* CH₃OH on CO/Ir(111) at a precoverage of 7.8 CO/nm², supercell area of 1.03 nm²: rev-vdW-DF2 (remark: this method missed its lab check on clean surfaces; the layer rearranges into a higher form than its reference, and a lower one may exist) E_ads (negative if bound) -0.41 eV, ΔE_ads relative to the clean surface (positive = weaker adsorption) 0.30 eV
* HI/Ru(0001) precovered with p-cymene at a density of 0.6 nm⁻², 1.59 nm² cell, cymene: p-cymene: r²SCAN+rVV10//rev-vdW-DF2 (remark: the same calculation in rev-vdW-DF2 missed its lab check on clean surfaces; an adsorbed state may be short-lived) E_ads (negative if bound) -0.97 eV